Formula	Case	Theory	Result
antipolar Pbca phase of ZrO<sub>2</sub> with Ca substituted on 3.12% of the cation sites and 1.56% of the O sites vacant for charge compensation	in-plane lattice fixed to the polar phase's (111) plane at -3% biaxial strain, most stable orientation of this phase, one Zr<sub>31</sub>CaO<sub>63</sub> special quasirandom structure	r2SCAN+rVV10	Q<sub>Bader</sub>(Ca), mean 1.57 e; Q<sub>Bader</sub>(Zr), mean 2.68 e; Q<sub>Bader</sub>(O), mean -1.34 e
calcium-doped HfO<sub>2</sub>, monoclinic P21/c polymorph, 3.12% cation-site substitution, 1.56% of O sites vacant as compensation	in-plane lattice fixed to the polar phase's (001) plane at -3% biaxial strain, most stable orientation of this phase, one Hf<sub>31</sub>CaO<sub>63</sub> special quasirandom structure	r2SCAN+rVV10	Q<sub>Bader</sub>(Ca), mean 1.56 e; Q<sub>Bader</sub>(Hf), mean 2.71 e; Q<sub>Bader</sub>(O), mean -1.36 e